Simulation summary

[r2SCAN] H_i near the a-Hf0.5Zr0.5O2/a-SiO2 interface, host a-SiO2, depth from interface 1: 1.3 Å, bonded neighbors: 1 O at q = +1, 1 Si at q = -1 (remark: one site in one model; one charge is only metastable; the H stays a proton, with its electrons on the stack's own atoms; the same calculation in HSE06 missed its lab check): (+1/0) charge transition level above the VBM of amorphous Hf0.5Zr0.5O2 = 4.37 eV